compound & space group & case & theory & remark & D(E) averaged from about 0.2 eV below to about 0.2 eV above E_F [states/eV per atom] \\
\hline
Mg₂GaAl₂(100) surface & No. 10 & 13.0 Å film & vdW-DF & - & 0.403 \\
BaMg2AgZn & I4mm & (100) surface, 4.6 Å film & optB86b-vdW & doubtful & 0.644 \\